Calculated properties

DFT-HSE06 run on Ba2PuO2(PO4)2 [C2/m, #12] finished: calculated least direct gap = 3.12 eV
DFT-HSE06 run on CaHf(SO4)3 [R3c, #161] finished: calculated least direct gap = 6.72 eV, calculated band gap with spin-orbit coupling = 6.63 eV, calculated least direct gap with spin-orbit coupling = 6.63 eV